Computed values

[HSE06] CaC2-type barium peroxide: energy of formation = -1.91 eV/atom; vs lab value: formation enthalpy = -629.7 kJ/mol (298 K)
[r2SCAN] tetragonal FeRhAl₂ (space group I4/mmm, No. 139): energy of formation = -0.68 eV/atom